First-principles data

At the r2SCAN+rVV10 level, a (1 0 0)-oriented Nd<sub>3</sub>Au<sub>3</sub>Bi<sub>4</sub> surface (I-43d) (terminated by 2 Bi, with Nd<sub>2</sub>Au<sub>2</sub> beneath, from the bulk band edges) (remark: 4f levels left out) shows an EA of 3.92 eV.
At the r2SCAN level, a pair made of Cl on the O site and the O self-interstitial in monoclinic zirconia (remark: Cl_O–O_i(+3) has rearranged away from the named sites) shows a pairing energy (energy released on pairing) for (Cl<sub>O</sub>–O<sub>i</sub>)<sup>+3</sup> formed from Cl<sub>O</sub><sup>+1</sup> + O<sub>i</sub><sup>+2</sup> of 0.61 eV.